[r2SCAN] Rh6Ge2Si [P-62m]: width of hyperbolic range = 0.00 eV, mean interband ε2 from 800 to 2500 nm = 53